Computed values

formula & system & method & remark & result \\
\hline
Al(iPr-amd)Cl2 adsorbed on Al/Cu-terminated θ-CuAl2(101) & iPr-amd: N,N'-diisopropylacetamidinate & rev-vdW-DF2 & - & shortest bond from adsorbate Al to surface Cu 2.40 Å; shortest bond from adsorbate Al to surface Al 2.97 Å; shortest bond from adsorbate N to surface Al 2.04 Å; shortest bond from adsorbate Cl to surface Al 2.27 Å; Al-C bond length within the adsorbate 2.50 Å; longest C-C bond length within the adsorbate 1.53 Å \\
ferroelectric orthorhombic hafnium oxide & nitrogen on the oxygen site complexed with nitrogen on the oxygen site, charge +3, spin 1/2, on the O site with 3 Hf at a mean 2.10 Å and the O site with 4 Hf at a mean 2.18 Å, about C1 symmetry, nucleus: O with 3 Hf at 1.96 to 2.12 Å, 3.06 Å from the atom with the most spin & PBEsol on HSE06 geometries & the electron may be partly the host's own & isotropic ¹⁷O hyperfine coupling a -0.87 MHz; axial ¹⁷O hyperfine coupling b (A∥ = a + 2b) -4.60 MHz; net spin on the atom (in its Voronoi cell) 0.031 electrons \\
unmodified platinum (111) & ordered monolayer of the amine C10H6F17N (R-NH2 → RNH2*, R = 1H,1H,2H,2H-perfluorodecyl), molecular coverage 2.5 nm⁻², 1 per periodic cell & rev-vdW-DF2 & this kind of calculation missed its lab check & monolayer thickness (from the uncoated surface's top atom to the molecules', not counting H) 10.6 Å \\
rearranged form of fluorinated α-Al2O3(1-102), with terminal F and bridging F, after replacing 1.6 O per nm² by 2 F each & reaction O(surface) + 2 HF(g) → 2 F(surface) + H2O(g), A = 1.22 nm² per surface cell & r2SCAN+rVV10 & not checked against measurements; a rebuilt layer, which a real surface needn't reach & mean reaction energy (from zero up to this coverage) -1.91 eV; mean reaction energy (from 0.8 per nm² up to this coverage) -1.98 eV \\